| Compound | Symmetry | System | Method | Remark | Energy of the first plasmon for the polarisation of highest conductivity or averaged over polarisations [eV] |
|---|---|---|---|---|---|
| PtAuAl4 | P4/mmm | - | r²SCAN, for the best-conducting or the mean polarisation | - | 2.73 |
| Bi₄SiTe₅ | I4/m | - | r²SCAN, for the best-conducting or the mean polarisation | - | 5.61 |
| Nb₅N₇ | Immm | - | r²SCAN, for the best-conducting or the mean polarisation | - | 14.38 |
| PbIn₂Zr₂S₄ | P3̄m1 | - | r²SCAN+rVV10, for the best-conducting or the mean polarisation | above a zero of ε1 at 4.05 eV that is too damped to count | 17.30 |
| Rb₃Au₇ | Cmmm | - | r²SCAN, for the best-conducting or the mean polarisation | - | 1.61 |
| CuBe | Pm-3m | - | r²SCAN, for the best-conducting or the mean polarisation | - | 3.24 |
| CaMoO3 | Pnma | wavelength: 633, thickness: 10 | PBEsol, for the best-conducting or the mean polarisation | - | 2.26 |
| ThPoTe3 | P4/nmm | - | r²SCAN, for the best-conducting or the mean polarisation | - | 15.99 |
| SrIn₆ | P4/nbm | - | r²SCAN, for the best-conducting or the mean polarisation | - | 10.97 |
| damiaoite (PtIn₂) | - | - | r²SCAN, for the best-conducting or the mean polarisation | above a zero of ε1 at 2.61 eV that is too damped to count | 12.91 |
| CaMgIn | Pnma | - | r²SCAN, for the best-conducting or the mean polarisation | - | 11.04 |
| BaAl₂ | Fd3̄m | - | r²SCAN, for the best-conducting or the mean polarisation | - | 11.13 |
| Mg₃Cd | I4/mmm | - | r²SCAN, for the best-conducting or the mean polarisation | - | 10.33 |
| NbMo₂Al | P4₂/mmc | wavelength: 633, thickness: 10 | PBEsol, for the best-conducting or the mean polarisation | - | 20.47 |
| K₂CaHg | Pbcm | - | r²SCAN+rVV10, for the best-conducting or the mean polarisation | - | 3.59 |
| Mo₆IrSi | Pm3̄ | wavelength: 633, thickness: 10 | r²SCAN, for the best-conducting or the mean polarisation | - | 18.10 |